Simulation summary

the aqueous oxidation of the Si-H bond of SiH(SiH3)2-H (a cluster model of silicon) by H2O2 with H3O⁺ (3 further explicit waters, etchant at 1 mol/L, its parts already together, one-step oxidation) was studied in DLPNO-CCSD(T)/CBS//B3LYP-D4 plus ωB97M-V/SMD solvation (remark: this method missed its lab check), where its G_rel of the reactant complex (RC) at 25 °C, with the infinitely separated reactants set to zero equals 23.7 kJ/mol, its free energy of activation relative to isolated reactants at 25 °C for silicon–oxygen and hydrogen–oxygen bond formation with silicon–hydrogen and oxygen–oxygen bond cleavage and transfer of 2 H equals 132.0 kJ/mol and its relative Gibbs energy of the post-reaction complex (25 °C, separated reactants as zero) equals -398.5 kJ/mol. an isolated slab with 6 metal-atom layers built from bulk P21/c HfO2 in the (001) orientation (2×1 cell, bare, doped with 2 Y for Hf and 1 O vacancy per 53 Å² cell, dopants in the outermost cation layer) was studied in one-shot HSE06 on r²SCAN+rVV10 orbitals and geometries (remark: not checked against measurements; the k-mesh can miss a band edge), where its ionisation energy I for the face near the dopant sites equals 7.42 eV, its ionization potential on the side away from the dopants equals 8.12 eV, its dopant-side electron affinity equals 2.41 eV, its surface electron affinity on the side of the slab furthest from the dopant atoms equals 3.11 eV and its calculated electronic band gap (counting any surface states) equals 5.01 eV. Within DFT-r2SCAN, an O atom (bonded to 2 Ga and 2 Zn; to 2 Ga and 1 Zn without the defect; 3.64 Å from the defect) at an O vacancy holding one H (charge -1; as H on metal; the missing O was bonded to 2 Ga and 1 Zn; nearest metals Ga at 1.3 Å, Ga at 2.0 Å, Zn at 2.1 Å, Ga at 3.1 Å and Ga at 3.3 Å) in a-Ga-Zn-O (cation ratio Ga:Zn = 2:1) (remark: not checked against measurements; a learned potential made the glass; metals trap two of the electrons, and in HSE06 such forms are almost never as stable as charge +1; without the cell's charged background, about 0.2 eV higher per unit of positive charge; with the core hole its sign may differ) is found to have an O 1s XPS binding energy shift (initial-state approximation) referenced to the mean of all O sites in the defect-free film of 0.43 eV and an initial-state O 1s core-level binding energy shift relative to the same atom in the defect-free structure of 0.31 eV. An O atom (bonded to 2 Ga and 1 Zn at 1.84 to 2.22 Å) in low-density amorphous InGaZnO4 (5.53 g/cm³) (quenched sample no. 1, free of defects) was studied in r²SCAN with semicore states (remark: such values missed their lab check; a learned potential made the glass), where its ¹⁷O NMR quadrupolar coupling parameter C_Q equals 4.97 MHz. Within LC-ωPBE-D3(BJ)/SMD//B3LYP-D4, the aqueous cleavage of the Si-N bond of Si(NH2)3-NHCH3 (a cluster model of SiCN) by H3PO4 (3 further explicit waters, etchant at 1 mol/L, an alternative to the lowest path found, associative path) (remark: this method missed its lab check; ωB97M-V's Si-N barriers are far below those from measured etch rates) is found to have a free energy of activation ΔG_act (25 °C, max. rise from reactants or any prior minimum) of 47.4 kJ/mol. Within PBE0-D3(BJ)//ωB97X-D3(BJ), the gas-phase dissociative electron attachment e⁻ + HOCl → OH⁻ + Cl (remark: not checked against measurements) is found to have a thermochemical threshold at 0 K of 0.74 eV. Within r²SCAN+rVV10, a surface O atom (bonded to Si, and to Si of the adsorbate; 0.1 Å above the adsorbate-free surface's top heavy atom) beside the adsorbed product of the step O-SiH2(NEt2)* + H → O-SiH2* + HNEt2 (earlier: SiH2(NEt2)2 binds at O-H and loses NEt2 as HNEt2) on OH-terminated α-cristobalite SiO2(101) bearing 4.9 single Si–OH groups per square nanometer (θ = 0.61 nm⁻²) (remark: the product may have lower forms) is found to have an O-Si bond distance of 1.61 Å and a bond length between surface O and adsorbate Si of 1.63 Å. a Ge DB backed by three Ge atoms near the Ge(001)/GeO2 interface (0.9 Å into the Ge from interface 1, total charge 0, reaction: Ge-H + HF → Ge-F + H2) was studied in HISS (remark: one path at one site in one model; may include a change elsewhere in the stack; not checked against measurements), where its E(initial) w.r.t. isolated passivated site (q = 0) + gas-phase HF equals 0.00 eV, its E(TS) w.r.t. isolated passivated site (q = 0) + gas-phase HF equals 1.88 eV, its final-state energy relative to the isolated neutral passivated site and gas-phase HF equals 0.29 eV and its reaction energy at infinite separation of reactants and products equals 0.15 eV. Ti on Al(100) in pseudomorphic registry (film thickness 1 ML) was studied in r²SCAN+rVV10, where its WF equals 4.30 eV, its minimum first-layer–substrate Al distance equals 2.76 Å, its magnitude of the Hirshfeld spin moment per top-layer atom equals 1.02 μ_B and its d-band center (ε_d) of the topmost layer relative to E_F equals 1.15 eV. Within transition-state theory on r²SCAN+rVV10, the reaction [C6H5N]H* + Hf(NMe2)4 → [C6H5N]Hf(NMe2)3* + HNMe2 (Hf(NMe2)4 = tetrakis(dimethylamido)hafnium) at a full inhibitor layer of aniline (bound by aniline + OH* → C6H6N* + H2O; 3.6 per nm²) on wurtzite CoO(0001) with 5.7 bridging OH per nm² (a model of cobalt's native oxide) (1.40 nm² cell, gas at 10 Pa) (remark: not checked against measurements; with estimated vibrations) is found to have a base-10 logarithm of the per-site net rate in s⁻¹ at 150 °C, assuming no competing reactions of -29.0, a base-10 logarithm of the per-site net rate in s⁻¹ at 250 °C, assuming no competing reactions of -24.9 and a base-10 logarithm of the per-site net rate in s⁻¹ at 350 °C, assuming no competing reactions of -22.1. The reaction S(g) → S(surface) on Ir(111) surface carrying 5.2 adsorbed sulfur atoms per nm², with no termination before adsorption (surface unit cell of 0.76 nm²) was studied in RPBE//r²SCAN+rVV10 (remark: r2SCAN+rVV10 missed its lab check), where its coverage-averaged reaction energy, 0 → this coverage equals -4.78 eV. Within rev-vdW-DF2, the band of the Si-N stretch of NH2 bonded to Si (mixed with the motion of the slab's own bonds; one mode per cell) at the reacting site before the step N-H* + SiMe3Cl → N-SiMe2Cl* + CH4 on β-Si3N4(0001) with 6.0 NH2/nm² and 6.0 NH/nm² (1.5 nm² supercell) (remark: such values missed their lab check in r2SCAN+rVV10) is found to have a harmonic wavenumber of 813 cm-1. the reaction Mo((CH3)3CN)2(N(CH3)2)* → Mo((CH3)3CN)2* + N(CH3)2* on Mo(321) was studied in r²SCAN+rVV10//rev-vdW-DF2 (remark: this method puts whole depositions too far uphill), where its surface reaction energy ΔE, each adsorbate in its own cell equals -1.34 eV. The reaction CH3* + H* → CH4(g) (recombinative desorption) at the two atoms of one dimer (Ga-CH3 and P-H) on mixed-dimer (2×4) reconstruction of otherwise bare GaP(001) (surface cell area 2.36 nm²) was studied in rev-vdW-DF2//r²SCAN+rVV10 (remark: r2SCAN+rVV10 missed its lab check on barriers; a higher saddle may lie on the way; the surface rearranged as it relaxed), where its activation energy E_a equals 1.57 eV and its reverse activation barrier measured from the adsorbed final state equals 1.61 eV. the aqueous half-reaction [RuO2F(OH)(H2O)] + H2O + 2 e⁻ ⇌ [RuF(OH)5]²⁻ was studied in ωB97M-V/SMD//B3LYP-D4 with 12 explicit outer waters (remark: the method's mean absolute error on like measurements is 0.19 V; a species may have a lower form), where its standard redox potential (vs. SHE) equals 1.09 V. Within optB88-vdW//rev-vdW-DF2, a homoepitaxial Ru adatom layer on Ru(10-11) (0.93 nm² surface supercell) (remark: not checked against measurements) is found to have an adsorbate formation energy averaged over the layer, 1.1 nm⁻², taking Ru(s) as the zero of energy for Ru of 0.75 eV and an adsorbate formation energy averaged over the layer, 15.1 nm⁻², taking Ru(s) as the zero of energy for Ru of -0.02 eV. gas-phase silyl group transfer between Rh(CH2CHCH2)3 and SiH4 producing Rh(CH2CHCH2)2(SiH3) and CH3CHCH2 was studied in transition-state theory with Eckart tunneling on PW6B95-D3(BJ)//ωB97X-D3(BJ) (remark: not checked against measurements; part of the path wasn't followed, so the barrier may be higher), where its log₁₀[k_∞(100 °C)/(cm³ molec⁻¹ s⁻¹)] equals -21.9, its log₁₀[k_∞(200 °C)/(cm³ molec⁻¹ s⁻¹)] equals -20.1, its log₁₀[k_∞(300 °C)/(cm³ molec⁻¹ s⁻¹)] equals -18.9 and its log₁₀[k_∞(400 °C)/(cm³ molec⁻¹ s⁻¹)] equals -18.1. the Σ19 (331)[1-10] symmetric tilt grain boundary in diamond-cubic Si was studied in DFT-PBEsol (remark: not checked against measurements), where its work of separation of the interface equals 3.06 J m-2. Within r²SCAN+rVV10 on rev-vdW-DF2 geometries, an ordered monolayer of the alkyne C8H6 (R-C≡CH → RCC* + ½ H2, R = phenyl) on pristine W(110) (remark: not checked against measurements; a small difference, which magnifies errors) is found to have a reaction energy ΔE_r per molecule inserted into the monolayer (from 3.54 to 4.04 molecules/nm², negative if downhill) of -3.9 eV and a reaction energy ΔE_r per molecule inserted into the monolayer (from 4.04 to 4.72 molecules/nm², negative if downhill) of -3.7 eV. The As_i defect in corundum (Al2O3) (each chemical potential set to the energy per atom of the pure element) was studied in rev-vdW-DF2 with HSE06 band edges (remark: a lower state may be missing; an unsure finite-size correction; not checked against measurements), where its formation energy (E_F = E_g/2) equals 10.08 eV and its preferred defect charge q with the electron chemical potential at mid-gap equals 3 e. gaseous Ru(EtCp)Me(CO)2 (name: dicarbonyl(ethylcyclopentadienyl)(methyl)ruthenium) was studied in ωB97M-V//ωB97X-D3(BJ), where its C 2p weight in the excess-electron MO of the relaxed anion equals 45 %, its Ru 4d weight in the excess-electron MO of the relaxed anion equals 26 %, its O 2p weight in the excess-electron MO of the relaxed anion equals 15 %, its C 2s weight in the excess-electron MO of the relaxed anion equals 9 %, its fraction of the excess-electron orbital not spanned by the occupied free-atom shells at the anion equilibrium geometry equals 5 % and its r.m.s. radius of the attached electron's orbital in the geometry-optimised anion equals 2.2 Å. Within r²SCAN+rVV10 with PBEsol's Born charges and ε∞, perovskite SrTiO3 with 1 Ti replaced by Zn and 2 Sr by La in a supercell of 8 formula units (most favorable arrangement found, cell and ions relaxed, space group P1, pseudo-cubic axes with a ≤ b ≤ c, monodomain fixed-strain response at 0 K) (remark: this method missed its lab check; seems to include a switch that may be irreversible; the cell is polar, so this may be a frozen ferroelectric's response; omits the quantum motion that keeps real SrTiO3 non-polar) is found to have a secant permittivity along b between ±1 MV/cm of 179, a b-axis induced polarization at E = 1 MV/cm (stiffer bias polarity) of 10.28 μC/cm², a stored energy density U under an electric field of 1 MV/cm in the less polarizable sense along b of 4.48 J/cm³, an induced dipole moment per unit volume at 1 MV/cm along the dielectrically softer sense of b of 21.20 μC/cm² and an ESD at 1 MV/cm along b (softer bias polarity) of 7.16 J/cm³. Within B2GP-PLYP-D3(BJ)//ωB97X-D3(BJ), the gas-phase dissociative electron attachment e⁻ + GeFCl2 → GeFCl⁻ + Cl (remark: not checked against measurements) is found to have a thermochemical threshold at 0 K of 0.68 eV. The recoil ejection of CuF from the surface of clean Cu(111) surface after addition of 4.6 F/nm² (kick along the outward normal to the group CuF as a whole with ligands that it shared with its neighbours, which has 9 Cu-Cu and 2 F-Cu bonds to the surface and whose Cu lies 1.45 Å below the highest atom, 0.66 nm² cell at 0 K) was studied in RPBE on r²SCAN geometries (remark: the same calculation in r2SCAN missed its lab check on differences between elements' cohesive energies), where its energy required to fully detach neutral CuF without re-optimisation of either fragment equals 3.55 eV. The Zn_Si defect in 4H-SiC in P63mc (4H polytype, Si(h) site, q = -2, no phonon-carrier scattering, defect concentration 1×10²⁰ cm⁻³) was studied in PBEsol (partly with r²SCAN force constants) + T-matrix and Boltzmann transport (remark: the same calculation in r2SCAN missed its lab check on dopants that give free carriers; the defect's scattering is probably a little low; from a small supercell, whose images affect the defect strongly), where its mean defect-induced phonon scattering rate at 2 THz equals 0.27 ns⁻¹, its mean defect-induced phonon scattering rate at 3 THz equals 2.4 ns⁻¹, its mean defect-induced phonon scattering rate at 4 THz equals 23 ns⁻¹, its mean defect-induced phonon scattering rate at 6 THz equals 180 ns⁻¹, its mean defect-induced phonon scattering rate at 8 THz equals 78 ns⁻¹ and its mean defect-induced phonon scattering rate at 12 THz equals 89 ns⁻¹. Within DFT-r2SCAN, an O atom (bonded to 2 In and 2 Zn; 2.97 Å from the defect) at interstitial H (charge +1; as a hydroxyl; nearest metals Zn at 2.5 Å, Zn at 2.5 Å, In at 2.7 Å, In at 2.9 Å and Zn at 3.1 Å) in a-In-Zn-O (cation ratio In:Zn = 1:2) (remark: such values missed their lab check; a learned potential made the glass; includes a lasting rearrangement of the glass) is found to have a ¹⁷O NMR quadrupolar coupling parameter C_Q of -2.12 MHz and an asymmetry parameter η of the electric field gradient tensor of 0.23. Within RPBE//rev-vdW-DF2, the surface step RhH(PF3)4* + H* → Rh(PF3)4* + H2* on the Al/Rh-terminated (110) face of RhAl (remark: the barrier may be too low, as DFT didn't follow the whole path) is found to have an activation barrier from reactants adsorbed at infinite separation of 0.86 eV. Within rev-vdW-DF2, SiH2Br2 adsorbed on Si-terminated TaSi2(10-12) (remark: this method missed its lab check; some starts fell apart, so it may be short-lived) is found to have an adsorption energy E_ads (negative = bound) of -0.98 eV and a formation energy (gas-phase references: HBr, SiH4, H2) of -2.51 eV. Within DFT-HSE06, Ga on Ge's site in α-GeSe in Pnma is found to have a nearest-neighbour Ga–Se distance, charge state +1 of 2.34 Å, an off-center distance of the Ga dopant, charge state +1 of 0.92 Å, a nearest-neighbour Ga–Se distance, charge state 0 of 2.53 Å, an off-center distance of the Ga dopant, charge state 0 of 0.14 Å, a nearest-neighbour Ga–Se distance, charge state -1 of 2.69 Å and an off-center distance of the Ga dopant, charge state -1 of 0.33 Å. Within RPBE//rev-vdW-DF2, the dissociation step CH2CC(a) → CH2(a) + C2(a) on the Si-terminated C49-TiSi2(021) slab (bulk cell with a < c < b) (remark: not checked against measurements) is found to have a surface reaction energy ΔE, each adsorbate in its own cell of 0.26 eV. the Ba-Bi compound Ba4Bi3 in I-43d (crystal structure from r2SCAN) was studied in r²SCAN + spin-orbit coupling + Boltzmann transport with a constant relaxation time (remark: the same calculation in r2SCAN missed its lab check on Hall coefficients for a constant mean free path; without dispersion, so weakly bound layers or chains may lie too far apart), where its low-field Hall coefficient R_0 at T = 295 K equals 64.6 ×10⁻¹⁰ m³/C. Within DFT-r2SCAN, oxygen vacancy (V_O) in amorphous indium gallium zinc oxide with In:Ga:Zn = 4:2:3 (168-atom cell, configuration 4) (remark: a learned potential made the glass; not checked against measurements; the RPA puts such levels lower in energy) is found to have an E_c − E(+2/0), lowest-energy site for each charge state of -0.50 eV.